r²SCAN gives ZnGa2SiN4 in #31 an electron effective mass of 0.27 m0.